At the RPBE level, a near-interface Si dangling bond with two C and one N back-bonds at nitrided SiO2 on 4H-SiC(11-20) (0.6 Å into the 4H-SiC from interface 1, total charge 0, reaction: Si-H + NH3 → Si-NH2 + H2) (remark: one path at one site in one model; not checked against measurements) shows an energy of the initial state with respect to a lone neutral passivated site and a free NH$_{3}$ molecule of 1.69 eV, an E(TS) w.r.t. isolated passivated site (q = 0) + gas-phase NH$_{3}$ of 4.89 eV and an E$_{final}$ − [E(isolated neutral passivated site) + E(NH$_{3}$, gas)] of 0.96 eV.